ZrAl3-type MgPd3
functional: PBE+SOC
remark: doubtful
density of states within about 0.4 eV of the Fermi energy: 0.703 states/eV per atom

ordered IrCl1.5Br1.5 (Pm, no. 6), Se substituting for Cl (SeCl) (site 6 of 6), 1-in-12 replacement
functional: PBE0@PBE
remark: doubtful
computed widest band gap in the vicinity of the Fermi level: 2.196 eV

ordered Ba0.5Sr0.5HfO3 (Cmmm, no. 65)
functional: vdW-DF-cx
me*: 0.47 m0

NbV4Si3 (I4/mcm, no. 140)
functional: LDA
formation enthalpy: -0.53 eV/atom

CoAg (P6_3/mmc, no. 194)
functional: EAM (force field)
single-crystal elastic constant C44: 41.94 GPa
Poisson's ratio νH in the Hill approximation: 0.351
polycrystalline longitudinal elastic wave velocity vl: 4.702 km s⁻¹
polycrystalline shear wave velocity: 2.250 km s⁻¹
ΘD (elastic): 310.5 K

Hf2SiAs3 (P-4m2, no. 115), P substituting for As (PAs) (8-fold site), 1-in-12 replacement
functional: rev-vdW-DF2
density of states within about 0.4 eV of the Fermi energy: 0.295 states/eV per atom

ordered ZnSe0.5Te0.5 (P3m1, no. 156), neutral Se-site vacancy (VSe) (site 1 of 3), calculated in a cell of 36 atoms
functional: PBE
average nearest-neighbor outward relaxation at the defect site: 0.008 Å
largest atomic shift in the host crystal: 1.017 Å

ordered Hf0.5Zr0.5O2 (Pmmn, no. 59)
functional: HSE06@PBE
computed band-gap energy: 6.26 eV

Y3TiO6 (P-62m), P substituting for O (next to 2 Ti), 5.56% P
functional: r2SCAN+rVV10
density of states within about 0.4 eV of the Fermi energy: 0.300 states/eV per atom
degree of spin polarisation around EF: 57.39 %
net μ_spin per cell: 1.726 Bohr magnetons
max. atomic spin moment ms: 0.497 Bohr magnetons

marcasite FeS2 (Pnnm)
functional: HSE06
computed Eg (direct): 2.757 eV

Sr4As2O (I4/mmm), (100) surface, 7.3 Å film
functional: PBE+D4
remark: doubtful: it includes the strain energy of another functional's geometry
surface formation energy: 0.86 J/m²

ordered Cd0.8Hg0.2Te0.4Se0.6 (Cm, no. 8)
functional: r2SCAN
V/N: 31.5 Å^3/atom